Computed values

crystal	case	functional	remark	enthalpy relative to the separated reactants at 298 K [kJ mol⁻¹]
RuClF4···TiCl3F product complex formed by gas-phase ligand exchange between RuF5 and TiCl4	quartet	PBE0-D3(BJ)//ωB97X-D3(BJ)	not checked against measurements	-179.5
the product complex of the gas-phase ligand exchange Rh(acac)(cod) + SiH3N(CH3)2 → Rh(N(CH3)2)(cod) + SiH3OC(CH3)(CHC(CH3)(O))	singlet; acac: acetylacetonate, cod: 1,5-cyclooctadiene	ωB97M-V//ωB97X-D3(BJ)	not checked against measurements	-30.9
intermediate of the gas-phase protolysis Ru(CH2CHCH2)2(cod) + HI → Ru(CH2CHCH2)(cod)I + CH3CHCH2	singlet, whose only reacting bonds are the old Ru-C and the new H-C; cod: 1,5-cyclooctadiene	PW6B95-D3(BJ)//ωB97X-D3(BJ)	not checked against measurements	16.9
an intermediate of the gas-phase ligand exchange Rh(CH3)2Cl + Al(CH3)3 → Rh(CH3)3 + Al(CH3)2Cl	singlet, with both the old and the new bonds	r2SCAN-D4//ωB97X-D3(BJ)	not checked against measurements	-190.9
initial complex formed between IrClF5 and HCl in the gas phase before protolytic cleavage to IrCl2F4 and HF	quartet	PBE0-D3(BJ)//ωB97X-D3(BJ)	not checked against measurements; strong spin-orbit coupling is left out	5.5
MoO2I2·HN(CH3)2 reactant complex preceding gas-phase protolysis to MoO2(N(CH3)2)I + HI	singlet	PBE0-D3(BJ)//ωB97X-D3(BJ)	not checked against measurements	-81.9
intermediate in the gas-phase ligand-exchange reaction Zr(CH3)2F2 + Al(CH3)3 → Zr(CH3)3F + Al(CH3)2F	singlet, with both the old and the new bonds	ωB97M-V//ωB97X-D3(BJ)	not checked against measurements	-80.0
the product complex of the gas-phase ligand exchange AlH(CH3)2 + SiF4 → AlH(CH3)F + SiF3CH3	singlet	PBE0-D3(BJ)//ωB97X-D3(BJ)	not checked against measurements	-110.2
intermediate of the gas-phase ligand exchange AlH(CH3)2 + Al(N(CH3)2)3 → AlH(N(CH3)2)(CH3) + Al(N(CH3)2)2(CH3)	singlet, with both the old and the new bonds	PBE0-D3(BJ)//ωB97X-D3(BJ)	not checked against measurements	-152.8
intermediate in the gas-phase ligand-exchange reaction WOF4 + TiCl4 → WOClF3 + TiCl3F	singlet, with both the old and the new bonds	ωB97M-V//ωB97X-D3(BJ)	not checked against measurements	-27.4
reactant adduct in the vapor-phase ligand-exchange step ReF6 + AlH(CH3)2 → ReHF5 + Al(CH3)2F	doublet	PBE0-D3(BJ)//ωB97X-D3(BJ)	not checked against measurements; strong spin-orbit coupling is left out	-21.0
InHCl2···SiCl(CH3)3 product complex formed by gas-phase ligand exchange between InCl3 and SiH(CH3)3	singlet	PW6B95-D3(BJ)//ωB97X-D3(BJ)	not checked against measurements	-70.2
initial complex formed between W(NH2)Br4 and NH3 in the gas phase before protolytic cleavage to W(NH2)2Br3 and HBr	doublet	r2SCAN-D4//ωB97X-D3(BJ)	not checked against measurements; strong spin-orbit coupling is left out	-97.2
encounter complex of PtCl2(CO) and Cl2 en route to the oxidative-addition product PtCl4(CO) in the gas phase	singlet	PW6B95-D3(BJ)//ωB97X-D3(BJ)	not checked against measurements	-71.2
reactant complex of the gas-phase abstraction Pt(CH3)3Cp + F → Pt(CH2)(CH3)2Cp + HF	doublet	ωB97M-V//ωB97X-D3(BJ)	not checked against measurements	-172.5
product complex of the gas-phase abstraction Ti(N(CH3)2)3Cp + OH → Ti(CH3NCH2)(N(CH3)2)2Cp + H2O	doublet	PBE0-D3(BJ)//ωB97X-D3(BJ)	not checked against measurements	-183.1
reactant complex of the gas-phase protolysis NiCp2 + PH3 → Ni(PH2)Cp + CpH	triplet	PW6B95-D3(BJ)//ωB97X-D3(BJ)	not checked against measurements	-6.8
reactant adduct in the vapor-phase ligand-exchange step ScHCl2 + SiH4 → ScH2Cl + SiH3Cl	singlet	r2SCAN-D4//ωB97X-D3(BJ)	not checked against measurements	-38.9
post-abstraction complex for Nb(CH3O)5 + OH → Nb(CH3O)4(HCHO) + H2O (gas phase)	doublet	PW6B95-D3(BJ)//ωB97X-D3(BJ)	not checked against measurements	-147.2
post-abstraction complex for NbF5 + GeH3 → NbF4 + GeH3F (gas phase)	doublet	r2SCAN-D4//ωB97X-D3(BJ)	not checked against measurements	-35.8
encounter complex of AlCl3 and CH3C(O)OH in the gas-phase protolysis yielding Al(CH3C(O)O)Cl2 and HCl	singlet	PW6B95-D3(BJ)//ωB97X-D3(BJ)	not checked against measurements	-147.1
intermediate in the gas-phase ligand-exchange reaction MoOCl3 + Al(C2H5)3 → MoO(C2H5)Cl2 + Al(C2H5)2Cl	doublet, with both the old and the new bonds, off the path	r2SCAN-D4//ωB97X-D3(BJ)	not checked against measurements	-107.0
encounter complex of CoCl2 and HI en route to the oxidative-addition product CoHCl2I in the gas phase	quartet	ωB97M-V//ωB97X-D3(BJ)	not checked against measurements	-35.8
product complex for the gas-phase protonolysis reaction InCl2F + HCl → InCl3 + HF	singlet	PW6B95-D3(BJ)//ωB97X-D3(BJ)	not checked against measurements	-91.6
reactant complex of the gas-phase ligand exchange MoO2(acac)2 + SiH2I2 → MoO2(acac)I + SiH2IOC(CH3)(CHC(CH3)(O))	singlet; acac: acetylacetonate	ωB97M-V//ωB97X-D3(BJ)	not checked against measurements	-30.0
encounter complex of CoH(PF3)3 and NH3 en route to the oxidative-addition product CoH2(NH2)(PF3)3 in the gas phase	singlet	r2SCAN-D4//ωB97X-D3(BJ)	not checked against measurements	-141.4
NbH2F3···SiH3F product complex formed by gas-phase ligand exchange between NbHF4 and SiH4	singlet	PBE0-D3(BJ)//ωB97X-D3(BJ)	not checked against measurements	22.9
product complex of the gas-phase ligand exchange Ir(hfac)(CO)2 + SiH2Cl2 → IrCl(CO)2 + SiH2ClOC(CF3)(CHC(CF3)(O))	singlet; hfac: hexafluoroacetylacetonate	PBE0-D3(BJ)//ωB97X-D3(BJ)	not checked against measurements	11.8
the reactant complex of the gas-phase ligand exchange Hf(N(CH3)2)4 + Al(CH3)3 → Hf(N(CH3)2)3(CH3) + Al(N(CH3)2)(CH3)2	singlet	r2SCAN-D4//ωB97X-D3(BJ)	not checked against measurements	-116.6
the reactant complex of the gas-phase ligand exchange SiH3OCH3 + BH3 → SiH4 + BH2OCH3	singlet	ωB97M-V//ωB97X-D3(BJ)	not checked against measurements	-70.3
the reactant complex of the gas-phase ligand exchange TaBr5 + Al(N(CH3)2)3 → Ta(N(CH3)2)Br4 + Al(N(CH3)2)2Br	singlet	PBE0-D3(BJ)//ωB97X-D3(BJ)	not checked against measurements	-47.0
encounter complex of RhF6 and CH3CH(CH3)OH in the gas-phase protolysis yielding Rh(CH3CH(CH3)O)F5 and HF	quartet	PBE0-D3(BJ)//ωB97X-D3(BJ)	not checked against measurements	-132.3